With scalar-relativistic MP2, we obtain for an isolated system of one neutral yttrium atom and one neutral bismuth atom (lowest state identified, spin-unrestricted SCF) (remark: unlike r2SCAN's) a 2M_S at R = 1.5 Å of 0.00 and a 2M_S at R = 1.6 Å of 0.00.
With scalar-relativistic MP2, we obtain for an isolated system of one neutral cobalt atom and one neutral rhodium atom (lowest state identified, spin-unrestricted SCF) (remark: less sure, as one determinant describes the pair poorly; unlike r2SCAN's) a 2M_S at R = 1.4 Å of 0.00, a 2M_S at R = 1.6 Å of 0.00 and a 2M_S at R = 1.8 Å of 0.00.
With scalar-relativistic r2SCAN, we obtain for an isolated pair of neutral F and Cu atoms (lowest electronic state found, spin-unrestricted) a 2M_S at R = 0.45 Å of 0.00, a 2M_S at R = 0.5 Å of 0.00, a 2M_S at R = 0.6 Å of 0.00, a 2M_S at R = 0.7 Å of 0.00, a 2M_S at R = 0.8 Å of 0.00 and a 2M_S at R = 0.9 Å of 0.00.
Calculations on an isolated system of one neutral rubidium atom and one neutral iridium atom (lowest state identified, spin-unrestricted SCF) with scalar-relativistic r2SCAN yield a 2M_S at R = 2.4 Å of 2.
With scalar-relativistic r2SCAN, we obtain for an isolated pair of neutral P and Ir atoms (lowest electronic state found, spin-unrestricted) a 2M_S at R = 1.2 Å of 0.00, a 2M_S at R = 1.3 Å of 0.00, a 2M_S at R = 1.4 Å of 0.00, a 2M_S at R = 1.5 Å of 0.00, a 2M_S at R = 1.6 Å of 0.00 and a 2M_S at R = 1.8 Å of 0.00.
Calculations on an isolated system of one neutral oxygen atom and one neutral iron atom (lowest state identified, spin-unrestricted SCF) with scalar-relativistic LDA (remark: unlike r2SCAN's) yield a 2M_S at R = 0.45 Å of 0.00, a 2M_S at R = 0.5 Å of 0.00, a 2M_S at R = 0.6 Å of 0.00, a 2M_S at R = 0.7 Å of 0.00, a 2M_S at R = 0.8 Å of 0.00 and a 2M_S at R = 1.1 Å of 0.00.
Calculations on an isolated system of one neutral barium atom and one neutral lanthanum atom (lowest state identified, spin-unrestricted SCF) with scalar-relativistic PBE0 (remark: unlike r2SCAN's) yield a 2M_S at R = 0.7 Å of 3, a 2M_S at R = 2.4 Å of 1, a 2M_S at R = 2.6 Å of 1 and a 2M_S at R = 2.8 Å of 3.
Calculations on an isolated pair of neutral Na and As atoms (lowest electronic state found, spin-unrestricted) with scalar-relativistic LDA (remark: unlike r2SCAN's) yield a 2M_S at R = 1.6 Å of 0.00.
Calculations on an isolated system of one neutral aluminum atom and one neutral zinc atom (lowest state identified, spin-unrestricted SCF) with scalar-relativistic ωB97M-V (remark: unlike r2SCAN's) yield a 2M_S at R = 1.5 Å of 1.
Calculations on an isolated system of one neutral vanadium atom and one neutral bismuth atom (lowest state identified, spin-unrestricted SCF) with scalar-relativistic MP2 (remark: unlike r2SCAN's) yield a 2M_S at R = 1.2 Å of 2 and a 2M_S at R = 1.3 Å of 2.
Calculations on an isolated system of one neutral zinc atom and one neutral gallium atom (lowest state identified, spin-unrestricted SCF) with scalar-relativistic r2SCAN yield a 2M_S at R = 0.25 Å of 1, a 2M_S at R = 0.3 Å of 1, a 2M_S at R = 0.35 Å of 3, a 2M_S at R = 0.4 Å of 3, a 2M_S at R = 0.45 Å of 1 and a 2M_S at R = 0.5 Å of 3.
Calculations on an isolated pair of neutral Ga and Re atoms (lowest electronic state found, spin-unrestricted) with scalar-relativistic CCSD(T) (remark: less sure, as one determinant describes the pair poorly; unlike r2SCAN's) yield a 2M_S at R = 1.4 Å of 2.